First-principles data

compound & space group & method & density of states within about 0.4 eV of the Fermi level [states/eV per atom] \\
\hline
CGe$_3$Ti$_5$ & P6$_3$/mcm, no. 193 & r2SCAN & 0.568 \\
AsS$_6$Ta$_3$ & P2$_1$/m, no. 11 & r2SCAN+D3(BJ) & 0.405 \\